Si(111) with one Br on each top Si atom, etch step (*Si)3SiBr + Cl(g) → Si-Cl-Si, with the radical bridging the two atoms whose bond has parted (Cl• breaking the Si-Si back bond), surface unit cell of 1.15 nm² / rev-vdW-DF2//r2SCAN+rVV10 (remark: r2SCAN+rVV10 missed its lab check on barriers; a higher saddle may lie on the way; a lower path may exist; any barrier to the etchant's arrival is left out; semilocal DFT tends to lower or remove radicals' barriers; the saddle covers only a later part of the step; without the halogen atom's spin-orbit coupling) / ETS relative to the separated reactants: 0.38 eV
ordered Ga0.25Al0.75P in P-43m, B atom occupying an Al lattice site, alloy with ordered site occupancies / DD-RSH-CAM / stable dopant charge state q (the only one): 0.00 e
amorphous Ga-Zn oxide (Ga:Zn = 1:1), O atom (neighbours Ga at 1.88 Å (which has 4 O), Zn at 2.01 Å (4 O), Zn at 2.04 Å (4 O), Zn at 2.07 Å (4 O); 3.14 Å from the defect) at an O vacancy (charge +2; the missing O was bonded to 2 Ga and 1 Zn; nearest metals Ga at 3.0 Å, Zn at 3.0 Å, Ga at 3.0 Å, Ga at 3.0 Å and Ga at 3.7 Å) / LAK with a full core hole on r2SCAN geometries (remark: such values missed their lab check; a learned potential made the glass; includes a lasting rearrangement of the glass) / change in oxygen K-edge X-ray absorption onset energy from that of the same atom without the defect: 0.88 eV / ΔE_centroid (O K-edge XAS, relative to the same atom without the defect): 0.05 eV
In-Ga-Zn oxide (amorphous, 5:1:6 metal atomic ratio), O atom (bonded to 1 In and 3 Zn; 3.03 Å from the defect) at interstitial H (charge -1; as a hydroxyl; nearest metals Zn at 2.3 Å, Zn at 2.6 Å, In at 2.7 Å, In at 2.9 Å and In at 2.9 Å) / LAK on r2SCAN geometries (remark: such values missed their lab check; a learned potential made the glass; it may ionize in a larger cell; metals trap two of the electrons, and in HSE06 such forms are almost never as stable as charge +1; includes a lasting rearrangement of the glass) / ¹⁷O quadrupolar coupling constant C_Q: -2.29 MHz
clean Cu(110) single-crystal surface, ordered monolayer of the amine C4H11N (R-NH2 → RNH2*, R = butyl), molecular coverage 5.58 nm⁻², 1 per periodic cell / r2SCAN+rVV10 on rev-vdW-DF2 geometries (remark: not checked against measurements; a thicker slab binds a little more weakly) / SAM formation energy per molecule vs the unfunctionalized surface and gas-phase precursor (negative if exothermic): -1.12 eV
surface reaction CH2NH* → CH2N* + H* on aluminum-terminated D023-ZrAl3(110) / optB88-vdW//rev-vdW-DF2 (remark: not checked against measurements) / reaction energy for separately adsorbed reactants and products: -0.48 eV
4H-SiC(0001), with one OH on each top Si atom, ordered monolayer of the silanetriol C11H26O4Si (O-H* + R-Si(OH)3 → O-Si(OH)2R* + H2O, R = 11-hydroxyundecyl) / rev-vdW-DF2 (remark: this kind of calculation missed its lab check; on the hexagonally stacked one of this polytype's two terraces; the silanes aren't cross-linked) / surface density that minimises the energy per adsorbed molecule (3.49, 4.07 and 4.88 compared): 4.07 molecules/nm²
bixbyite In2O3 in Ia-3, Ga on In's site next to Zn on In's site, charge 0, spin 1/2, on the In site with 6 O at a mean 2.18 Å and the In site with 6 O at a mean 2.19 Å, about C1 symmetry, nucleus: In with 6 O at 2.13 to 2.31 Å, 2.31 Å from the atom with the most spin / HSE (remark: a lower, rearranged state exists) / CQ(¹¹⁵In): 180 MHz / quadrupolar asymmetry parameter ηQ: 0.79 / spin density integrated over the atom's Voronoi cell: -0.005 electrons / integrated s spin density inside the atomic PAW sphere: -0.002 electrons / Np↑ − Np↓ in the atom's PAW sphere: -0.004 electrons / integrated d spin density inside the atomic PAW sphere: -0.001 electrons
hydroxylated m-HfO2(-111) with terminal and bridging OH coverages of 2.3 and 2.3 nm⁻², C atom (in C6H14O2Ti; bonded to 3 H and C; 2.4 Å above the adsorbate-free surface's top heavy atom; one of 2 alike) of the adsorbed product of the step O-H* + O-Ti(OiPr)3* → (O)2Ti(OiPr)2* + iPrOH (earlier: Ti(OiPr)4 binds at O-H and loses OiPr as iPrOH), surface concentration Γ = 0.76 nm⁻² / PBEsol ΔSCF on r2SCAN+rVV10 geometries (remark: not checked against measurements; the product may have lower forms) / core-level C 1s binding-energy shift (relative to C bonded to 3 H and C in gaseous Ti(OiPr)4): -0.77 eV
TiN(001)/a-ZrO2/TiN(001) stack with 5.2 extra O atoms per nm², O atom (bonded to 3 Zr at 2.07 to 2.23 Å; 0.6 Å from the defect's centre; 4.5 Å into the amorphous ZrO2 from the electrode's outer plane) at an O vacancy (3.9 Å into the amorphous ZrO2 from the electrode's outer plane) in a stack / PBEsol ΔSCF on r2SCAN geometries (remark: atoms' shifts narrowly missed their lab check; one small model of the interface; includes a wider rearrangement of the stack; atoms move off their sites; the defect has rebonded away from its first site; the shift's zero is unsure by a few tenths of an eV) / shift in the oxygen 1s core-electron binding energy from its mean between 3 and 5.5 Å from the metal in defect-free amorphous ZrO2: 0.30 eV / initial-state O 1s binding-energy shift with respect to the mean peak position 3–5.5 Å from the metal in amorphous ZrO2 without the defect: 0.27 eV / O 1s core-level shift due to final-state effects, taking as reference the mean line 3 to 5.5 Å from the metal in the defect-free amorphous ZrO2 layer: 0.03 eV
AlAs in F-43m, Fe on Al's site at the As core of the 30° Shockley partial, Burgers vector 1/6⟨112⟩, line along ⟨110⟩, glide plane (111), core structure: glide set, with its core atoms paired along the line, one defect per 16.1 Å of line / r²SCAN (remark: this method missed its lab check in Si; includes the potential of a charged line, which depends on the cell) / binding energy to the dislocation (positive = attractive) at a Fermi level 0.69 eV above the VBM: 0.34 eV / binding energy to the dislocation (positive = attractive) at a Fermi level 1.05 eV above the VBM: 0.64 eV
Ge on Si's site with added H near the interface of nitrided SiO2 on the polar faces of 4H-SiC, depth 3.2 Å into 4H-SiC measured from interface 1, the (0001) Si face of 4H-SiC facing nitrided SiO2 / HSE (remark: one site in one model; a metastable level; this method missed its lab check) / position of the +1/0 charge transition level relative to the valence-band maximum of 4H-SiC: 2.22 eV / position of the 0/-1 charge transition level relative to the valence-band maximum of 4H-SiC: 1.85 eV
non-crystalline In-Ga oxide of metal composition In:Ga = 1:5, O atom (bonded to 1 In and 2 Ga; 3.60 Å from the defect) at an O vacancy (charge +2; the missing O was bonded to 3 Ga; nearest metals Ga at 1.8 Å, Ga at 2.0 Å, Ga at 2.3 Å, Ga at 2.5 Å and Ga at 3.2 Å) / r²SCAN (remark: not checked against measurements; a learned potential made the glass; includes a lasting rearrangement of the glass; without the cell's charged background, about 0.2 eV higher per unit of positive charge; with the core hole its sign may differ) / ΔEB(O 1s, initial state) with respect to the pristine-film O average: 0.49 eV / initial-state O 1s core-level binding energy shift relative to the same atom in the defect-free structure: 0.46 eV
the reaction chd* → cyclo[CH2CHCHCHCHCH]* + H* on Rh(100), chd: 1,3-cyclohexadiene / harmonic transition-state theory on rev-vdW-DF2 (remark: this method missed its lab check on barriers) / log10 of the rate constant of the forward reaction in s⁻¹ at 200 °C: 12.1 / log10 of the rate constant of the forward reaction in s⁻¹ at 300 °C: 12.3 / log10 of the rate constant of the forward reaction in s⁻¹ at 400 °C: 12.4 / base-10 logarithm of the per-site reverse rate constant in s⁻¹ at 300 °C and unit coverages: 5.5 / log10 γ at 300 °C, γ = reaction probability per gas-surface collision: 0.0
α-AlF3(01-12) at its fivefold-coordinated site, ligand transfer F* + AlCl(CH3)2 → Cl* + AlF(CH3)2, which hands Cl to a top Al atom (originally bonded to 5 F; already with 2 Cl in place of as many F), surface unit cell of 1.92 nm² / r2SCAN+rVV10 (remark: this method missed its lab check on barriers; a higher saddle may lie on the way; a lower path may exist; other bonds change too; the barrier may be largely the molecule's release from another site) / activation energy from the adsorbed state: 1.82 eV / ETS relative to the separated reactants: -0.43 eV / backward barrier from the adsorbed product state: 0.63 eV
MnSn(CO)5Cl3(s), P21/c phase, molecular solid, 8 formula units in each primitive cell / rev-vdW-DF2 / shortest intermolecular Sn···O distance: 3.71 Å
wurtzite BeO, F atom occupying an O lattice site adjacent to a Be vacancy defect, lowest-energy structure taken separately for each charge / HSE (remark: not checked against measurements) / relaxation volume in charge state -1 with the Fermi level at the valence band maximum: 3.7 Å^3 / relaxation volume in charge state -1 with the Fermi level at the conduction band minimum: -4.3 Å^3 / biaxial strain coefficient of the formation energy ((001) plane, tensile strain positive) in charge state -1, Fermi energy at the valence-band maximum: -144 meV/% / strain sensitivity of the defect formation energy under [100] uniaxial tensile stress, signed minimum over orientations (q = -1, Fermi level at VBM): -59 meV/% / maximum strain derivative of the defect formation energy over orientations, uniaxial tension along [100], charge state -1, Fermi level at the VBM: -52 meV/%
Al(CH2CHCH2)Cl2 on the Al-terminated (100) surface of NiAl / RPBE//rev-vdW-DF2 (remark: the same calculation in rev-vdW-DF2 missed its lab check on binding energies) / harmonic-oscillator adsorption free energy at 10 Pa, 200 °C: -0.43 eV / harmonic-oscillator adsorption free energy at 10 Pa, 300 °C: -0.11 eV / harmonic-oscillator adsorption free energy at 10 Pa, 400 °C: 0.20 eV
AlN, Li atom occupying an Al lattice site adjacent to a Sc atom occupying an Al lattice site, Q = +1, S = 3/2, point group ~Cs / HSE / total aluminum spin population: 0.00 electrons / total lithium spin population: 0.12 electrons / total nitrogen spin population: 2.88 electrons / total scandium spin population: 0.00 electrons
vacancy-compensated HfO2:Y (space group Pca21, 12.5 at.% Y on a cation basis, 3.12% of O sites empty, dopants filling neighboring cation planes ⊥ c in turn), homogeneous switching, Pca2_1 → Pbcm → Pca2_1 with O crossing the cation planes, stress-free Hf28Y4O62 cell / r2SCAN+rVV10 (remark: a more distorted form of the stress-free polar phase is lower; includes an atom's hop to another site) / average anion displacement relative to the cations: 0.771 Å / Z* of an anion averaged over its travel: -2.02 e
gaseous AsOBr3, name: tribromooxoarsenic / binary-encounter-Bethe (BEB) theory on Hartree-Fock orbitals with an ωB97M-V threshold (remark: this method missed its lab check) / peak electron-impact TICS: 15.2 Å²
clean w-ZnO(10-10), reaction Hf(NEtMe)4 → Hf(NEtMe)3* + NEtMe* (dissociative adsorption), surface cell area 1.34 nm² / HSE06-D3(BJ)//r2SCAN+rVV10 (remark: r2SCAN+rVV10 missed its lab check on barriers; a higher saddle may lie on the way; a lower path may exist; crowded by its periodic images; other bonds change too; the saddle covers only a later part of the step; the saddle covers only part of the step) / reverse barrier from an intermediate: 0.50 eV
In-Ga-Zn oxide (amorphous, 1:4:1 metal atomic ratio), Ga atom (bonded to 3 O and 1 H; to 4 O without the defect; 1.80 Å from the defect) at an O vacancy holding one H (charge +1; as H on metal; the missing O was bonded to 2 Ga and 1 Zn; nearest metals Ga at 1.9 Å, Ga at 1.9 Å, Zn at 2.3 Å, Zn at 3.6 Å and Zn at 3.7 Å) / r²SCAN (remark: not checked against measurements; a learned potential made the glass; without the cell's charged background, about 0.2 eV higher per unit of positive charge; with the core hole its sign may differ) / ΔEB(Ga 1s, initial state) with respect to the pristine-film Ga average: 0.60 eV / initial-state Ga 1s core-level binding energy shift relative to the same atom in the defect-free structure: 0.81 eV
YAG (Y3Al5O12) in Ia-3d, Pd on Y's site / DD-RSH-CAM / emission FWHM at 300 K for electron capture in charge state 0: 0.83 eV
reaction Ir(CH2CHCHCH2)(Cp)* → Ir(Cp)* + CH2CHCHCH2* on Ir(211) precovered with 1.6 (Cp) per nm², 1.82 nm² surface supercell / harmonic transition-state theory on r2SCAN+rVV10//rev-vdW-DF2 (remark: the same calculation in rev-vdW-DF2 missed its lab check on clean surfaces' barriers; the barrier may be too high, as the path starts above the reactants' lowest state; may be too fast, as any rise to the separated fragments isn't counted) / log10 of the rate constant of the forward reaction in s⁻¹ at 200 °C: 4.6 / log10 of the rate constant of the forward reaction in s⁻¹ at 300 °C: 6.0 / log10 of the rate constant of the forward reaction in s⁻¹ at 400 °C: 7.0 / log10 of the reactive sticking coefficient at 300 °C, neglecting site blocking by the layer: 0.0
single interstitial Ag atom in a-Al3O3N, charge state +1, averaged over cells / r²SCAN (remark: a learned potential made the glass) / Bader charge on the silver (Ag) atom before migration: 0.51 e / total spin moment at the initial state (IS) of the hop: 0.0 Bohr magnetons / NN distance of Ag (initial state, IS, of the migration path): 2.21 Å / strain energy of the glass in the initial state of migration: 0.56 eV
non-crystalline Ga-Zn oxide of metal composition Ga:Zn = 5:1, O atom (bonded to 2 Ga and 1 Zn at 1.82 to 1.95 Å) (the higher in coupling of 2 such), non-defective cell, melt-quench realization 8 / r²SCAN (remark: such values missed their lab check; a learned potential made the glass) / ¹⁷O quadrupolar coupling constant C_Q: 5.46 MHz / ηQ: 0.16
hexagonal La2O3, F atom occupying an O lattice site adjacent to a N atom occupying an O lattice site, charge -1, spin 1/2, on the O site with 6 La at a mean 2.73 Å and the O site with 4 La at a mean 2.39 Å, about Cs symmetry, nucleus: N with 4 La at 2.30 to 2.40 Å, part of the defect, 4.63 Å from the atom with the most spin / HSE (remark: this charge is never the stable one; the defect's images may have set the spin's place) / Np↑ − Np↓ in the atom's PAW sphere: 0.019 electrons
isolated slab with 6 metal-atom layers built from bulk P21/c Hf0.5Zr0.5O2 in the (-111) orientation, Hf and Zr in alternate planes, 2×1 cell, bare, doped with 2 La for Hf and 1 O vacancy per 88 Å² cell, dopants in the outermost cation layer / r2SCAN+rVV10 (remark: not checked against measurements) / mean La ECoN: 5.45 / average La bond length: 2.375 Å / average atoms-in-molecules (AIM) charge on lanthanum: 2.15 e / nearest-neighbor La–La distance: 3.85 Å / minimum distance between La and the oxygen vacancy: 2.04 Å / average change in bond vectors far from the dopants: 0.01 Å
layered hexagonal (held flat) AlN with Nd on 4.17% of the cation sites, stress-free, one quasi-random Al46Nd2N48 cell / HSE06 on r2SCAN+rVV10 geometries (remark: not checked against measurements; 4f levels left out) / highest occupied level relative to that of the wurtzite phase, aligned at the anions: 1.06 eV / CBM offset from the wurtzite phase with alignment at the anions: 0.21 eV
amorphous SiO2 with 4.1 OH/nm², band of the Si-O stretch of OH bonded to Si (mixed with the bend of OH bonded to Si; the highest in wavenumber of 3 such; one mode per cell) at the reacting site after the step O-SiHCl2* + H2O → O-SiHCl(OH)* + HCl (earlier: SiHCl3 binds at O-H and loses Cl as HCl), 1.5 nm² supercell / GGA-PBEsol (remark: one small patch, and a learned potential made the glass; the product may have lower forms) / mean bond length ⟨r⟩ of the stretching bonds: 1.618 Å
IrO2 in P42/mnm, vacancy-mediated Pt diffusion, occupying the Ir lattice site, associated with a missing Ir atom / optB86b-vdW on r2SCAN geometries (remark: not checked against measurements; a structure wasn't relaxed in its final electronic state; activation energies built on it missed their lab check) / 3D migration barrier: 4.53 eV / peak energy of the highest impurity–vacancy exchange step, measured from the most strongly bound impurity–vacancy pair: 3.61 eV